1. UNi4Al (F-43m), +3% biaxial strain in the (001) plane: r²SCAN lowest optical phonon frequency at Γ (imaginary shown as negative) -53.44 cm-1
2. CsKSe (P4/nmm): PBEsol lowest optical phonon frequency at Γ (imaginary shown as negative) 39.48 cm-1, average high-frequency dielectric constant 3.917, photon energy at which the absorption coefficient reaches 10 μm⁻¹ 3.125 eV, reflectivity R(λ = 589 nm) 16.03 %, real refractive index (589 nm) 2.336, extinction coefficient at 589 nm 0.006
3. RhCoAl (Fmmm): SevenNet-0 (machine-learned potential) (remark: doubtful: it relaxed to a cell whose proportions differ from the given one's by over 8%) lowest optical phonon frequency at Γ (imaginary shown as negative) 38.59 cm-1
4. CH8N4O4Te (P-1): rVV10 lowest optical phonon frequency at Γ (imaginary shown as negative) 41.70 cm-1
5. Ir2CoAl4 (P4/mmm): PBEsol lowest optical phonon frequency at Γ (imaginary shown as negative) 104.1 cm-1
6. RhAgRu6 (P2/m): PBEsol lowest optical phonon frequency at Γ (imaginary shown as negative) 76.40 cm-1
7. Cs2BaClI3 (Immm): PBEsol lowest optical phonon frequency at Γ (imaginary shown as negative) -47.56 cm-1
8. Ta8Nb2MnMo (I4/mmm): SevenNet-0 (machine-learned potential) lowest optical phonon frequency at Γ (imaginary shown as negative) 51.27 cm-1